First-principles data

CaCd4O5 (I4/m) / DFT-r2SCAN / modulus of elasticity in shear 58 GPa / Young's modulus 154 GPa
trigonal Ta2VMnFe2Sb3 (No. 156) / DFT-r2SCAN / modulus of elasticity in shear 73 GPa / Young's modulus 186 GPa
monoclinic K2Mn7Fe4O20(OH)2 (No. 12) / r2SCAN+U / modulus of elasticity in shear 73 GPa / Young's modulus 186 GPa
Mn13Pd7Ga (Imm2) / DFT-r2SCAN / modulus of elasticity in shear 51 GPa / Young's modulus 134 GPa
rhombohedral NaGaSn7 (No. 160) / r2SCAN+rVV10 / modulus of elasticity in shear 27 GPa / Young's modulus 68 GPa
tetragonal MgIr2Zn5 (No. 107) / DFT-r2SCAN / modulus of elasticity in shear 57 GPa / Young's modulus 152 GPa
Na2TeI6 (P-31c) / r2SCAN+rVV10 / modulus of elasticity in shear 7 GPa / Young's modulus 17 GPa
FeMoF6 (P2/c) / r2SCAN+U / modulus of elasticity in shear 28 GPa / Young's modulus 64 GPa